First-principles data

ruthenium diffusion along the Σ5 (210)[001] symmetric tilt grain boundary in fcc rhodium / r2SCAN (remark: this method missed its lab check; not relaxed in its magnetic state) / solute segregation energy from the preferred site in bulk rhodium (negative for binding): -0.06 eV